Calculated properties

We ran DFT (r2SCAN) on MnFeCoNi₅ (Pmm2) (remark: doubtful: it includes the strain energy of another functional's geometry) and found that its E_form is -0.1 eV per atom. When WVS₂Se₂ (P3m1) is calculated with PBE+rVV10L (remark: doubtful: it includes the strain energy of another functional's geometry), the E_form is -0.8 eV per atom. We ran DFT (PBE) on InAlO₃ (Cm) (remark: doubtful: it includes the strain energy of another functional's geometry) and found that its E_form is -2.1 eV per atom. We ran DFT (PBE) on Ni₃WO₆ (R3) (remark: doubtful: it includes the strain energy of another functional's geometry) and found that its E_form is -1.3 eV per atom. We ran DFT (PBE) on Mn₂FeNi₃ (Cmmm) (remark: doubtful: it includes the strain energy of another functional's geometry) and found that its E_form is 0.1 eV per atom. We ran PBE+U on AgNiSiO4 (P212121) and found that its E_form is -1.8 eV per atom. When FePtNi₂ (Pmm2) is calculated with SevenNet-0 (machine-learned potential), the E_form is -0.1 eV per atom. We ran DFT (PBE) on Li₅TaS₅ (C2/m) and found that its E_form is -1.2 eV per atom. When HfTiPt₂S₈ (C2/m) is calculated with DFT (r2SCAN), the E_form is -1.0 eV per atom. When TlAu3NI (P3m1) is calculated with DFT (PBE) (remark: doubtful: it includes the strain energy of another functional's geometry), the E_form is 0.4 eV per atom. We ran revTPSS on SiGe₇ (P-43m) and found that its E_form is 0.0 eV per atom. We ran DFT (PBE) on AlTaO₄ (C2/m) (remark: doubtful: it includes the strain energy of another functional's geometry) and found that its E_form is -2.9 eV per atom.